Calculated properties

Pt4CuAl3 [C2/m], Ga substituting for Al (next to 4 Al and 8 Pt), 1 in 12 by GGA-PBEsol => density of states N(E) averaged over approximately EF ± 0.4 eV 0.231 states/eV per atom
Zn5Ag4 [I4/mmm], gold atom occupying a zinc lattice site (AuZn) (next to 4 Ag and 8 Zn), 1-in-15 replacement by r²SCAN => length of lattice vector a 8.470 Å, lattice constant c 3.913 Å, ⟨dNN⟩ (dopant site, 12-fold coordination) 2.784 Å, relative variation of the volume per atom 1.057 %
NiCoFeB3 [Cm], lithium atom occupying a nickel lattice site (LiNi) (site 2 of 2), 1-in-6 replacement by r²SCAN => length of lattice vector a 7.284 Å, b lattice parameter 2.905 Å, lattice constant c 8.889 Å, ⟨dNN⟩ (dopant site, 7-fold coordination) 2.185 Å, relative variation of the volume per atom 0.234 %
ZnSr4Ba [P4/mmm], (110) surface plane, 8.5-Å-thick slab by GGA-PBEsol => work function 2.6 eV